Computed values

α-cristobalite SiO2(101) with 4.9 single silanols per nm², band of the O-H stretch of weakly hydrogen-bonded OH bonded to Si (2 modes per cell) at the reacting site after the step Al-O-H* + HfCl4 → Al-O-HfCl3* + HCl (earlier: AlMe3 monomer binds at O-H and loses Me as CH4, then H2O replaces the grafted group's Me with OH, releasing CH4 (twice)), 1.6 nm² cell | PBEsol (remark: the product may have lower forms) | average interatomic distance in the bonds that stretch: 0.981 Å